r2SCAN+U run on BaCrF5 [P212121], (010) surface, ending in F over 2 F finished: occupied surface-state level above the bulk VBM = 0.54 eV, unoccupied surface-state depth (E_c − E_ss) = 1.00 eV, half the trace of the surface stress tensor (tensile positive) = 0.7 N/m
r2SCAN+U run on BaLaMn2O6 [P4/mmm] finished: total magnetic moment per atom = 0.70 μB/atom; vs experiment: saturation moment per atom 0.6 μB (A-site ordered perovskite, tetragonal, in 5 T field, magnetization)
r2SCAN with HSE06 band edges run on BaMg3(CO3)4 [R32], barium-on-magnesium antisite defect (remark: further charges may be stable) finished: (1+/0) defect level above the top of the valence band = 1.36 eV, (1+/0) defect level below the bottom of the conduction band = 5.45 eV
r²SCAN run on SrAu5 (10-10) surface [P6/mmm], a half layer of Au termination above 2 Au finished: WF = 4.85 eV
r²SCAN run on CaMg2As2 (10-12) surface [P-3m1], a half layer of Ca termination above Mg finished: half the trace of the surface stress tensor (tensile positive) = 0.2 N/m
r2SCAN with HSE06 band edges run on calcium pyrovanadate [C2/m], native calcium interstitial finished: N_unpaired (q = +2) = 0.00, N_unpaired (q = +1) = 1
r²SCAN run on LiGaAs2O7 (001) surface [C2], a half layer of LiGa termination above O finished: surface energy per unit area = 0.97 J m-2
r2SCAN+rVV10 run on Ba3BiN [P63/mmc], (11-20) surface, ending in Ba over BaBiN, from the bulk band edges finished: electron affinity (EA) = 1.17 eV
r2SCAN with HSE06 band edges run on spinel Sn3N4 [Fd-3m], interstitial N (remark: further charges may be stable) finished: (3+/2+) defect level above the top of the valence band = 0.77 eV, (3+/2+) defect level below the bottom of the conduction band = 0.86 eV, (2+/1+) defect level above the top of the valence band = 1.05 eV, (2+/1+) defect level below the bottom of the conduction band = 0.58 eV
r2SCAN with HSE06 band edges run on ordered In0.5Al0.5N [I-42d], nitrogen vacancy defect (remark: further charges may be stable) finished: N_unpaired (q = +3) = 0.00, N_unpaired (q = +2) = 1, N_unpaired (q = +1) = 0.00
HSE run on Ba0.375Sr0.625Cu2O2 [I41/amd], configurationally random alloy finished: computed band-gap energy = 2.93 eV
r²SCAN run on Cu3Sn(PO4)4 (100) surface [Pm], 3 O termination above O and, on the other side, 3 O termination above Cu finished: γ_avg = 0.45 J m-2, mean direction-averaged surface stress (tensile positive) = 0.0 N/m
HSE run on Ag2SiS3 (100) surface [Cmc21], AgS termination above SiS, from the bulk band edges finished: E_vac − E_VBM = 6.25 eV
r2SCAN with HSE06 band edges run on Bi2SiO5 [Cmc21], P on Si's site, in the growth that favours it most finished: defect formation enthalpy with the Fermi energy at midgap = 0.26 eV
r²SCAN run on NiAs-type chromium antimonide (0001) surface [P63/mmc], a half layer of Cr termination above Sb finished: WF = 3.70 eV
r²SCAN run on La10Si8O3 [P6/mmm], dilute Ir solute (remark: it replaces Si; with a chemical potential of -1.13 eV for the replaced atom) finished: dissolution energy from the elemental solute = -1.37 eV
r2SCAN+rVV10 run on BaAgAs [P63/mmc], self-localized electron (remark: no self-trapped carrier was found) finished: polaron self-trapping energy = 0.00 eV
HSE run on MgGa2F6 (010) surface [C2/c], 2 F termination above 2 F and Mg, from the bulk band edges finished: E_vac − E_VBM = 8.58 eV
r²SCAN run on Ba3LaB24 (001) surface [P4/mmm], a half layer of Ba termination above B, 4 B, B, Ba, B, 4 B, B and La finished: surface energy per unit area = 2.52 J m-2
r²SCAN run on Sc6GeTe5 (131) surface [C2/m], Sc termination above Sc4GeTe5 finished: perpendicular relaxation of the outermost scandium atoms away from the slab's central plane = -0.57 Å
r²SCAN run on La2AgBiS5 [Pnma], (101) surface, ending in 2 S over S finished: unoccupied surface-state depth (E_c − E_ss) = 0.18 eV, half the trace of the surface stress tensor (tensile positive) = 0.2 N/m
r2SCAN with HSE06 band edges run on Mg2GeS4 [Pnma], Ge vacancy, in the growth that favours it most (remark: further charges may be stable) finished: defect formation enthalpy with the Fermi energy at midgap = 2.36 eV
r2SCAN with HSE06 band edges run on chalcopyrite zinc tin phosphide, tin vacancy defect (remark: further charges may be stable) finished: ZPL energy for electron capture by the +1 charge state = 1.40 eV, structural relaxation energy after a defect of charge +1 captures an electron = 0.37 eV, average phonon energy for electron capture in charge state +1 = 22 meV, lower limit of the Huang-Rhys parameter for electron capture at q = +1 = 17.2, classical energy barrier to non-radiative electron capture by the defect in charge state +1 = 0.71 eV, peak emission energy E_em for electron capture at charge +1 (if radiative) = 1.02 eV
r²SCAN run on BaMg2Si2O7 (001) surface [C2/c], MgO termination above O finished: perpendicular relaxation of the outermost oxygen atoms away from the slab's central plane = 0.12 Å, perpendicular relaxation of the outermost magnesium atoms away from the slab's central plane = -0.23 Å